First-principles data

Cl/Si(100)-(2×1) (1 ML, one Cl per dimer atom), surface Si atom (bonded to 3 Si, and to C of the adsorbate; 1.9 Å below the adsorbate-free surface's top heavy atom) beside reacted GaMe3 (split into C2H6ClGa (with Cl from the slab, with no bond to the surface) and CH3 (on Si)), coverage 0.85 × 10¹⁴ cm⁻²; HSE06 ΔSCF on r²SCAN+rVV10 geometries (remark: its lab check passed, but had no case like this; other products may be lower); BE(Si 2p3/2) relative to E_vac of the surface prior to adsorption (single-line experimental calibration): 105.24 eV; XPS chemical shift of Si 2p3/2 from the substrate component: 0.17 eV
thermal ALD of Mo3Si on Si-terminated Mo3Si(110) from MoF5, then SiH3CH3, doses: 10 Pa for 2 s then 100 Pa for 10 s, with 5 s purges; a mean-field microkinetic model on r²SCAN+rVV10//rev-vdW-DF2 (worse than guessing on published processes) (remark: this model missed its lab check; growth from the precursor alone may be false; saturation is unsure, as dense layers rebuild the surface; self-limited growth, off the film's composition, with solid C favoured; the outcome rests on a by-product's vapour pressure, which is very unsure); net number of Mo atoms deposited per unit area per cycle at 200 °C: 1.6 atoms/nm²; net number of Si atoms deposited per unit area per cycle at 200 °C: 0.096 atoms/nm²
free-standing monolayer h-BN; dielectric-dependent range-separated hybrid r²SCAN (remark: such values missed their lab check); absolute valence band edge energy on the vacuum scale: -7.85 eV
first transition state in the aqueous cleavage of the P-O bond of PO(OH)2-OSi(OH)3 (a cluster model of phosphosilicate glass) by HF2⁻, 3 further explicit waters, etchant at 1 mol/L, associative path; at this point: P-F forms and H transfer; ωB97M-V/SMD//B3LYP-D4; WBI of the P–O bond to the leaving group: 0.67; q_IAO(central P): 2.25 e; IAO atomic charge on the departing O atom: -1.00 e; Wiberg bond order (WBO) of the forming phosphorus–fluorine bond: 0.24